Computed values

NaCl(100) (Fm-3m) deposited on BaO(100) (Fm-3m), lattice match 2 was studied in r2SCAN+rVV10, where its work per unit area to separate the interface into two free surfaces equals 0.273 J m⁻², its minimum interfacial distance equals 2.38 Å and its dipole potential step across the interface equals 0.686 eV. P63/mmc Ta2AlC(0001) on R-3m Bi2Se3(0001) was studied in r2SCAN+rVV10, where its minimum interfacial distance equals 2.55 Å and its dipole potential step across the interface equals 0.133 eV.